Calculated properties

r2SCAN+U gives Sr23CaNi24O72 (space group Cm) an E_f of -1.9 eV/atom.
DFT-r2SCAN gives Ca5Ni17Ge8 (space group Amm2) a shear modulus G of 53 GPa and an elastic modulus of 138 GPa.
the study of a defect in HSE06 (with r2SCAN's lattice and size correction) gives an O self-interstitial (O_i) in BaSm5Al3Si9ON20 (space group P1) (remark: 4f levels left out) an acceptor transition level of the defect above the valence band maximum (HSE06) of 1.19 eV and a depth of the deepest CTL from the closest band edge (HSE06 hybrid functional) of 1.19 eV.
r2SCAN+rVV10 gives CuCdAlTe3 (space group Cm) a lowest E_f (antisite pair) of 0.19 eV.